DFT results

Compound; Symmetry; Case; Theory; Remark; Computed direct gap E_g,dir [eV]; measured
Zn2SnGeO6; R3; -; MS2; -; 1.591; -
SnGeSi14; P-42m; -; GGA-PBE; -; 0.331; -
trigonal ZnCd5O6; No. 164; +4.5% biaxial strain in the (0001) plane; HSE03; doubtful: the step to a band edge, which was taken from another method's bands, may not hold here; 0.762; -
4H-ZnS; -; -; DFT-LDA; -; 2.169; band gap = 3.85 eV (4H)
hexagonal ordered W0.5Mo0.5Te2; No. 187; +4.5% biaxial strain in the (0001) plane, other dimensions held; GLLB-SC; -; 0.747; -
orthorhombic CsPbBr3; Pnma; -; HSEsol; -; 3.768; -
BC2N; P2221; at 6 GPa; GGA-PBE; -; 2.130; -
orthorhombic FeAsCl; No. 31; -; revPBE; -; 0.516; -
ZrNF; F-43m; -; HSE; -; 5.274; -
ZrSSe; -; 2D form; GGA-PBEsol; -; 0.932; -
BeGeS3; R3m; -1.6% biaxial strain in the (0001) plane; DFT-LDA; -; 0.931; -
monoclinic GaAl2In2Y3N8; No. 8; +2.4% uniaxial strain along [100], other dimensions held; DFT-LDA; -; 1.349; -